Simulation summary

Al<sub>5</sub>Ni<sub>2</sub> (space group P6<sub>3</sub>/mmc) was studied in DFT (r2SCAN), where its unscreened intraband plasma energy equals 3.88 eV, its minimum Drude plasma frequency over polarization directions equals 3.61 eV, its lowest plasmon frequency equals 17.41 eV, its solar absorptivity of the opaque material equals 37 %, its T<sub>lum</sub> (film thickness 10 nm) equals 13 % and its hyperbolic bandwidth equals 0.00 eV.

Within DFT (r2SCAN), MnNiPtTa (space group Pmmm) is found to have an unscreened intraband plasma energy of 4.03 eV, a minimum Drude plasma frequency over polarization directions of 3.76 eV, a lowest plasmon frequency of 15.20 eV, a solar absorptivity of the opaque material of 42 %, a T<sub>lum</sub> (film thickness 10 nm) of 14 % and a hyperbolic bandwidth of 0.00 eV.

CuRu<sub>2</sub>Sc<sub>4</sub>Zn (space group R-3m) was studied in DFT (r2SCAN), where its unscreened intraband plasma energy equals 4.69 eV, its lowest plasmon frequency equals 13.57 eV, its solar absorptivity of the opaque material equals 43 %, its T<sub>lum</sub> (film thickness 10 nm) equals 29 %, its hyperbolic bandwidth equals 0.00 eV and its mean imaginary dielectric constant ε₂ due to interband transitions at wavelengths of 800 to 2500 nm equals 29.

Ge<sub>2</sub>NbSb<sub>2</sub>Ti (space group P4mm) was studied in DFT (r2SCAN), where its unscreened intraband plasma energy equals 2.92 eV, its minimum Drude plasma frequency over polarization directions equals 1.52 eV, its lowest plasmon frequency equals 18.31 eV, its solar absorptivity of the opaque material equals 49 %, its T<sub>lum</sub> (film thickness 10 nm) equals 15 % and its hyperbolic bandwidth equals 0.05 eV.

Within DFT (r2SCAN), AlAu<sub>4</sub>Ba<sub>2</sub>Sn<sub>3</sub> (space group P-4m2) is found to have an unscreened intraband plasma energy of 4.87 eV, a minimum Drude plasma frequency over polarization directions of 4.14 eV, a lowest plasmon frequency of 11.05 eV, a localised surface plasmon Q factor (−ε<sub>1</sub>/ε<sub>2</sub>) for 633 nm light of 0.13, a solar absorptivity of the opaque material of 40 % and a T<sub>lum</sub> (film thickness 10 nm) of 28 %.

Within DFT (r2SCAN), Hf<sub>3</sub>Sn (space group P6<sub>3</sub>/mmc) is found to have an unscreened intraband plasma energy of 3.21 eV, a minimum Drude plasma frequency over polarization directions of 2.91 eV, a lowest plasmon frequency of 17.43 eV, a localised surface plasmon Q factor (−ε<sub>1</sub>/ε<sub>2</sub>) for 633 nm light of 0.10, a solar absorptivity of the opaque material of 42 % and a T<sub>lum</sub> (film thickness 10 nm) of 26 %.

Within DFT (r2SCAN), La<sub>6</sub>Pd<sub>13</sub>Zn<sub>4</sub> (space group Im-3m) is found to have an unscreened intraband plasma energy of 2.58 eV, a lowest plasmon frequency of 10.96 eV, a localised surface plasmon Q factor (−ε<sub>1</sub>/ε<sub>2</sub>) for 633 nm light of 0.11, a solar absorptivity of the opaque material of 45 %, a T<sub>lum</sub> (film thickness 10 nm) of 31 % and a mean imaginary dielectric constant ε₂ due to interband transitions at wavelengths of 800 to 2500 nm of 38.

Within DFT (r2SCAN), Fe<sub>2</sub>Mg (space group P6<sub>3</sub>/mmc) is found to have an unscreened intraband plasma energy of 4.83 eV, a minimum Drude plasma frequency over polarization directions of 4.76 eV, a lowest plasmon frequency of 12.81 eV, a localised surface plasmon Q factor (−ε<sub>1</sub>/ε<sub>2</sub>) for 633 nm light of 0.31, a solar absorptivity of the opaque material of 35 % and a T<sub>lum</sub> (film thickness 10 nm) of 28 %.

Within DFT (r2SCAN), Ag<sub>2</sub>Mg<sub>6</sub>Pt (space group P-3m1) is found to have an unscreened intraband plasma energy of 7.07 eV, a minimum Drude plasma frequency over polarization directions of 6.80 eV, a lowest plasmon frequency of 10.25 eV, a localised surface plasmon Q factor (−ε<sub>1</sub>/ε<sub>2</sub>) for 633 nm light of 1.3, a solar absorptivity of the opaque material of 21 % and a T<sub>lum</sub> (film thickness 10 nm) of 24 %.

Sr2Cu2Si (space group C2/c) was studied in DFT (r2SCAN), where its unscreened intraband plasma energy equals 1.93 eV, its minimum Drude plasma frequency over polarization directions equals 1.41 eV, its lowest plasmon frequency equals 11.37 eV, its localised surface plasmon Q factor (−ε<sub>1</sub>/ε<sub>2</sub>) for 633 nm light equals 0.25, its solar absorptivity of the opaque material equals 44 % and its T<sub>lum</sub> (film thickness 10 nm) equals 35 %.

AgCu3Ni4O12 (space group Im-3) was studied in r2SCAN+U, where its unscreened intraband plasma energy equals 1.73 eV, its localised surface plasmon Q factor (−ε<sub>1</sub>/ε<sub>2</sub>) for 633 nm light equals 0.03, its solar absorptivity of the opaque material equals 54 %, its T<sub>lum</sub> (film thickness 10 nm) equals 52 % and its mean imaginary dielectric constant ε₂ due to interband transitions at wavelengths of 800 to 2500 nm equals 21.

Mg3Rh3In2 (space group Pmmm) was studied in DFT (r2SCAN), where its unscreened intraband plasma energy equals 4.58 eV, its minimum Drude plasma frequency over polarization directions equals 3.83 eV, its lowest plasmon frequency equals 13.64 eV, its localised surface plasmon Q factor (−ε<sub>1</sub>/ε<sub>2</sub>) for 633 nm light equals 0.41, its solar absorptivity of the opaque material equals 40 % and its T<sub>lum</sub> (film thickness 10 nm) equals 37 %.

CoTaTi (space group Fmmm) was studied in DFT (r2SCAN), where its unscreened intraband plasma energy equals 2.85 eV, its minimum Drude plasma frequency over polarization directions equals 2.68 eV, its lowest plasmon frequency equals 19.22 eV, its localised surface plasmon Q factor (−ε<sub>1</sub>/ε<sub>2</sub>) for 633 nm light equals 0.06, its solar absorptivity of the opaque material equals 37 % and its T<sub>lum</sub> (film thickness 10 nm) equals 17 %.

Y2ZrCu4Si4 (space group Immm) was studied in DFT (r2SCAN), where its unscreened intraband plasma energy equals 3.25 eV, its minimum Drude plasma frequency over polarization directions equals 2.84 eV, its lowest plasmon frequency equals 16.23 eV, its solar absorptivity of the opaque material equals 49 %, its T<sub>lum</sub> (film thickness 10 nm) equals 22 % and its hyperbolic bandwidth equals 0.00 eV.

Ca3In4Ge2 (space group P-62m) was studied in DFT (r2SCAN), where its unscreened intraband plasma energy equals 3.73 eV, its minimum Drude plasma frequency over polarization directions equals 3.67 eV, its lowest plasmon frequency equals 12.16 eV, its solar absorptivity of the opaque material equals 41 %, its T<sub>lum</sub> (film thickness 10 nm) equals 15 % and its hyperbolic bandwidth equals 0.00 eV.

CuGa<sub>8</sub>Zn<sub>2</sub> (space group C2/m) was studied in DFT (r2SCAN), where its unscreened intraband plasma energy equals 6.28 eV, its minimum Drude plasma frequency over polarization directions equals 5.03 eV, its lowest plasmon frequency equals 13.64 eV, its localised surface plasmon Q factor (−ε<sub>1</sub>/ε<sub>2</sub>) for 633 nm light equals 0.83, its solar absorptivity of the opaque material equals 22 % and its T<sub>lum</sub> (film thickness 10 nm) equals 10 %.

Within DFT (r2SCAN), GaLi<sub>2</sub>Zn (space group F-43m) is found to have an unscreened intraband plasma energy of 7.39 eV, a lowest plasmon frequency of 2.29 eV, an above-plasmon transparency window width of 0.27 eV, a localised surface plasmon Q factor (−ε<sub>1</sub>/ε<sub>2</sub>) for 633 nm light of 3.9, a solar absorptivity of the opaque material of 27 % and a T<sub>lum</sub> (film thickness 10 nm) of 83 %.

Al<sub>13</sub>Pd<sub>2</sub> (space group P-1) was studied in DFT (r2SCAN), where its unscreened intraband plasma energy equals 6.65 eV, its minimum Drude plasma frequency over polarization directions equals 5.95 eV, its lowest plasmon frequency equals 16.30 eV, its localised surface plasmon Q factor (−ε<sub>1</sub>/ε<sub>2</sub>) for 633 nm light equals 0.98, its solar absorptivity of the opaque material equals 18 % and its T<sub>lum</sub> (film thickness 10 nm) equals 11 %.

Bi<sub>3</sub>Sn<sub>3</sub>Sr<sub>2</sub> (space group P-62m) was studied in r2SCAN+rVV10, where its unscreened intraband plasma energy equals 2.72 eV, its minimum Drude plasma frequency over polarization directions equals 2.05 eV, its lowest plasmon frequency equals 12.63 eV, its solar absorptivity of the opaque material equals 46 %, its T<sub>lum</sub> (film thickness 10 nm) equals 13 % and its hyperbolic bandwidth equals 0.00 eV.

Within DFT (r2SCAN), CaNi<sub>4</sub>Y (space group F-43m) is found to have an unscreened intraband plasma energy of 3.52 eV, a lowest plasmon frequency of 9.53 eV, a localised surface plasmon Q factor (−ε<sub>1</sub>/ε<sub>2</sub>) for 633 nm light of 0.41, a solar absorptivity of the opaque material of 38 %, a T<sub>lum</sub> (film thickness 10 nm) of 29 % and a mean imaginary dielectric constant ε₂ due to interband transitions at wavelengths of 800 to 2500 nm of 47.

Within DFT (r2SCAN), Ge<sub>7</sub>InTi<sub>4</sub> (space group I-4m2) is found to have an unscreened intraband plasma energy of 2.31 eV, a minimum Drude plasma frequency over polarization directions of 1.42 eV, a lowest plasmon frequency of 17.47 eV, a solar absorptivity of the opaque material of 43 %, a T<sub>lum</sub> (film thickness 10 nm) of 15 % and a hyperbolic bandwidth of 0.00 eV.

Within DFT (r2SCAN), Lu2Cu2In (space group P4/mbm) is found to have an unscreened intraband plasma energy of 4.53 eV, a minimum Drude plasma frequency over polarization directions of 3.71 eV, a lowest plasmon frequency of 14.18 eV, a localised surface plasmon Q factor (−ε<sub>1</sub>/ε<sub>2</sub>) for 633 nm light of 0.22, a solar absorptivity of the opaque material of 38 % and a T<sub>lum</sub> (film thickness 10 nm) of 32 %.

Within DFT (r2SCAN), Pt<sub>12</sub>Sn<sub>3</sub>Zn (space group P4/mmm) is found to have an unscreened intraband plasma energy of 2.23 eV, a minimum Drude plasma frequency over polarization directions of 1.38 eV, a lowest plasmon frequency of 22.43 eV, a solar absorptivity of the opaque material of 40 %, a T<sub>lum</sub> (film thickness 10 nm) of 11 % and a hyperbolic bandwidth of 0.00 eV.

AuSnSe (space group Pnma) was studied in r2SCAN+rVV10, where its unscreened intraband plasma energy equals 3.54 eV, its minimum Drude plasma frequency over polarization directions equals 2.37 eV, its lowest plasmon frequency equals 14.66 eV, its solar absorptivity of the opaque material equals 46 %, its T<sub>lum</sub> (film thickness 10 nm) equals 24 % and its hyperbolic bandwidth equals 0.00 eV.

Within DFT (r2SCAN), As<sub>2</sub>ScY (space group P4/mmm) is found to have an unscreened intraband plasma energy of 2.03 eV, a minimum Drude plasma frequency over polarization directions of 1.98 eV, a lowest plasmon frequency of 16.71 eV, a solar absorptivity of the opaque material of 60 %, a T<sub>lum</sub> (film thickness 10 nm) of 34 % and a hyperbolic bandwidth of 0.00 eV.

Ca<sub>2</sub>PdZn<sub>3</sub> (space group R-3m) was studied in DFT (r2SCAN), where its unscreened intraband plasma energy equals 5.91 eV, its minimum Drude plasma frequency over polarization directions equals 5.45 eV, its lowest plasmon frequency equals 11.08 eV, its localised surface plasmon Q factor (−ε<sub>1</sub>/ε<sub>2</sub>) for 633 nm light equals 1.3, its solar absorptivity of the opaque material equals 25 % and its T<sub>lum</sub> (film thickness 10 nm) equals 39 %.

Within DFT (r2SCAN), Cu<sub>2</sub>Pd<sub>6</sub>Zn (space group Fmmm) is found to have an unscreened intraband plasma energy of 6.14 eV, a minimum Drude plasma frequency over polarization directions of 5.69 eV, a localised surface plasmon Q factor (−ε<sub>1</sub>/ε<sub>2</sub>) for 633 nm light of 0.63, a solar absorptivity of the opaque material of 32 %, a T<sub>lum</sub> (film thickness 10 nm) of 28 % and a hyperbolic bandwidth of 0.00 eV.

Ag<sub>4</sub>Sr<sub>2</sub>Zn<sub>3</sub> (space group Fmmm) was studied in DFT (r2SCAN), where its unscreened intraband plasma energy equals 4.82 eV, its minimum Drude plasma frequency over polarization directions equals 4.59 eV, its lowest plasmon frequency equals 9.04 eV, its localised surface plasmon Q factor (−ε<sub>1</sub>/ε<sub>2</sub>) for 633 nm light equals 1.6, its solar absorptivity of the opaque material equals 24 % and its T<sub>lum</sub> (film thickness 10 nm) equals 38 %.

La<sub>2</sub>OScZn (space group P4/mmm) was studied in DFT (r2SCAN), where its unscreened intraband plasma energy equals 3.34 eV, its minimum Drude plasma frequency over polarization directions equals 3.14 eV, its lowest plasmon frequency equals 12.19 eV, its localised surface plasmon Q factor (−ε<sub>1</sub>/ε<sub>2</sub>) for 633 nm light equals 0.11, its solar absorptivity of the opaque material equals 42 % and its T<sub>lum</sub> (film thickness 10 nm) equals 24 %.

BrNiO (space group P4/nmm) was studied in r2SCAN+U+rVV10, where its unscreened intraband plasma energy equals 6.09 eV, its minimum Drude plasma frequency over polarization directions equals 0.06 eV, its lowest plasmon frequency equals 3.56 eV, its above-plasmon transparency window width equals 0.16 eV, its localised surface plasmon Q factor (−ε<sub>1</sub>/ε<sub>2</sub>) for 633 nm light equals 8.5 and its solar absorptivity of the opaque material equals 33 %.

Within DFT (r2SCAN), In<sub>3</sub>Rh<sub>2</sub>Zr<sub>3</sub> (space group P-62m) is found to have an unscreened intraband plasma energy of 3.48 eV, a minimum Drude plasma frequency over polarization directions of 2.55 eV, a lowest plasmon frequency of 14.14 eV, a localised surface plasmon Q factor (−ε<sub>1</sub>/ε<sub>2</sub>) for 633 nm light of 0.00, a solar absorptivity of the opaque material of 42 % and a T<sub>lum</sub> (film thickness 10 nm) of 21 %.

AgGa<sub>5</sub>Mg<sub>4</sub> (space group P4/mmm) was studied in DFT (r2SCAN), where its unscreened intraband plasma energy equals 8.13 eV, its minimum Drude plasma frequency over polarization directions equals 6.59 eV, its lowest plasmon frequency equals 13.15 eV, its localised surface plasmon Q factor (−ε<sub>1</sub>/ε<sub>2</sub>) for 633 nm light equals 1.0, its solar absorptivity of the opaque material equals 18 % and its T<sub>lum</sub> (film thickness 10 nm) equals 17 %.